compound; symmetry; system; theory; result
NaPr3Te4; Pm-3m; -; r²SCAN+rVV10; "theoretical density 6.12 g/cc; energy relative to competing phases -1 meV atom⁻¹; total DOS at the Fermi energy 0.27 per eV per atom"
Mg3NiRh2; Cmmm; (1 3 1) surface, no spin; r²SCAN; surface energy per unit area 1.65 J/m2